LaAg3Ga [Cm, No. 8] / DFT-r2SCAN / field gradient Vzz (La): -3.76 ×10²¹ V/m² / field gradient's asymmetry (La): 0.58 / quadrupole coupling size (La): 18.7 MHz / highest NQR line (La): 3.87 MHz / field gradient Vzz (Ga): 2.57 ×10²¹ V/m² / field gradient's asymmetry (Ga): 0.14